Calculated properties

Task: estimate the r²SCAN result for NbMg₂Na₃O₆ (C2/m).
Answer: computed minimum direct energy gap 4.28 eV